{"formula": "wurtzite GaN", "sg": "P63mc", "case": "Mn on Ga's site next to Sn on Ga's site, charge 0, spin 5/2, about C1 symmetry, nucleus: Ga with 4 N at 1.91 to 1.96 Å, 3.19 Å from the atom with the most spin", "xc": "DD-PBE0 on HSE06 geometries", "remark": "the isotropic part lacks core polarization", "⁶⁹Ga isotropic hyperfine coupling [MHz]": 9.30, "Ga-69 dipolar hyperfine constant A_dip (A∥ = A_iso + 2A_dip) [MHz]": 0.63}